Calculated properties

rev-vdW-DF2//r²SCAN+rVV10 run on amorphous InGaZnO4 with 6.9 OH per nm², reaction O-H* + HfCl4 → O-HfCl3* + HCl at a full inhibitor layer of (dimethylamino)trimethylsilane (bound by SiMe3(NMe2) + H* → SiC3H9* + C2H7N; 3.4 per nm²), less one molecule per cell,, 1.16 nm² cell (remark: not checked against measurements; one patch of a glass that a learned potential made; the slab has a lower form) finished: reaction energy (from the separated reactants to the separated products) = -0.03 eV
ωB97M-V//r²SCAN+rVV10 run on O-MoF5*-bearing amorphous Ta2O5 surface with 4.7 OH per nm², made by O-H* + MoF6 → O-MoF5* + HF, reaction MoF5* + H2 → MoHF4* + HF, surface cell area 1.27 nm² (remark: not checked against measurements; one patch of a glass that a learned potential made; the gaseous product is hardly bound there; the precursor's own reaction is doubtful; the slab has a lower form) finished: reaction energy (from the separated reactants to the adsorbed products) = 1.00 eV
r²SCAN+rVV10 run on amorphous Si3N4 with 4.3 NH2 and 4.3 NH per nm², reaction N-H* + Ru(dmpd)2 → N-Ru(dmpd)* + Hdmpd (Ru(dmpd)2 = bis(2,4-dimethylpentadienyl)ruthenium), 1.16 nm² cell (remark: not checked against measurements; its edge-sharing tetrahedra may be unusually reactive; one patch of a glass that a learned potential made; the slab has a lower form) finished: reaction energy (from the separated reactants to the adsorbed products) = -0.19 eV, reaction energy (from the separated reactants to the separated products) = 1.30 eV, reaction energy (from the separated reactants to the separated products, with the surface annealed) = 1.19 eV, desorption energy of the gaseous product = 1.50 eV
r²SCAN+rVV10//rev-vdW-DF2 run on the reaction CHNH* → CNH* + H* on Si/Ti-terminated Ti5Si3(0001) (remark: not checked against measurements; run without spin, with rev-vdW-DF2's change with spin added; the program warned about an electronic state) finished: reaction energy (each species adsorbed separately) = -0.65 eV
rev-vdW-DF2 run on reaction H2O* + O* → 2 OH* on Ni-terminated δ-Ni2Si(100) (axes b < a < c) (remark: not checked against measurements) finished: reaction energy (each species adsorbed separately) = -0.39 eV
optB88-vdW//r²SCAN+rVV10 run on a-SiO2 with an OH site density of 4.1 sites/nm², reaction O-H* + MoCp2H2 → O-MoH(C5H5)2* + H2 (MoCp2H2 = bis(cyclopentadienyl)dihydridomolybdenum) at a full inhibitor layer of bis(dimethylamino)dimethylsilane (bound by SiMe2(NMe2)2 + H* → SiC4H12N* + C2H7N; 2.1 per nm²), surface cell area 1.45 nm² (remark: not checked against measurements; one patch of a glass that a learned potential made; the separated products may be too high; the slab has a lower form) finished: reaction energy (from the separated reactants to the separated products) = 0.19 eV
r²SCAN+rVV10//rev-vdW-DF2 run on reaction Ir(C2H4)(Cp)* → Ir(Cp)* + C2H4* on Ir(211) (remark: this method puts whole depositions too far uphill) finished: reaction energy (each species adsorbed separately) = -0.94 eV
RPBE//r²SCAN+rVV10 run on 2×1 reconstruction of the clean Si(001) surface, reaction GeH2(g) → GeH2* (addition to dangling bonds; the Ge atom bridges the two sites) at the two atoms of one dimer (bare Si and bare Si), 2.36 nm² supercell (remark: not checked against measurements) finished: reaction energy (from the separated reactants to the product) = -2.27 eV
rev-vdW-DF2 on r²SCAN+rVV10 geometries run on hydrogenated amorphous silicon nitride (SiN:H) with 20% H (modelled as Si44N62H26), reaction Si-N + NH3 → Si-NH2 + H-N of one molecule with one Si-N bond, lowest found in a search over such bonds (remark: the same calculation in r2SCAN+rVV10 missed its lab check on reaction energies; the glass is a bond-switching model; includes a lasting rearrangement of the glass) finished: reaction energy (from the free gas and the empty glass, negative if favourable) = -0.75 eV
rev-vdW-DF2//r²SCAN+rVV10 run on Mo(110) with 3.6 F/nm² on the terrace, etch step *MoOF + *F → MoOF2(g) (the Mo is an adatom, and takes F from the terrace), 1.12 nm² supercell (remark: not checked against measurements; the open-shell product is less sure) finished: reaction energy (to the separated products) = 4.86 eV, desorption energy of the gaseous product = 4.17 eV, desorption energy of the gaseous product (from its lowest adsorbed form found) = 4.31 eV
rev-vdW-DF2 run on surface reaction CH3C(CH2)NH_ads → CH3C(CH2)N_ads + H_ads on single-crystal Cu(111) (remark: not checked against measurements) finished: reaction energy (each species adsorbed separately) = 0.56 eV
optB88-vdW//rev-vdW-DF2 run on reaction TaCp(CO)4* → Ta(cyclo[CCHCHCHCH])(CO)4* + H* on Al-terminated Al3Ta(110) (remark: this method puts whole depositions too far uphill) finished: reaction energy (each species adsorbed separately) = -0.28 eV
r²SCAN+rVV10//rev-vdW-DF2 run on surface reaction CH3CH(ads) → CH3C(ads) + H(ads) on ScSi(010) with mixed Sc/Si termination (c < a < b) (remark: not checked against measurements) finished: reaction energy (each species adsorbed separately) = -0.35 eV
RPBE//r²SCAN+rVV10 run on clean (001) facet of m-HfO2, etch step HF(g) → F (on 2 Hf) + H (on 1 O) (HF splitting its H-F bond, starting over Hf and O), 1.06 nm² supercell (remark: not checked against measurements; the surface is metastable, as it has a lower form) finished: reaction energy (from the separated reactants to the product) = -1.23 eV
optB88-vdW//r²SCAN+rVV10 run on a-Al2O3 with an OH site density of 7.2 sites/nm², reaction O-H* + Hf(MeCp)2Me(OMe) → O-Hf(MeCp)2Me* + MeOH (Hf(MeCp)2Me(OMe) = methoxo(methyl)bis(methylcyclopentadienyl)hafnium), surface cell area 2.22 nm² (remark: not checked against measurements; one patch of a glass that a learned potential made; the slab has a lower form) finished: reaction energy (from the separated reactants to the adsorbed products) = -1.59 eV, reaction energy (from the separated reactants to the separated products) = -0.97 eV, desorption energy of the gaseous product = 0.62 eV
rev-vdW-DF2 run on the reaction CCN* → C2* + N* on Al/Co-terminated CoAl(110) (remark: not checked against measurements; the program warned about an electronic state) finished: reaction energy (each species adsorbed separately) = -0.36 eV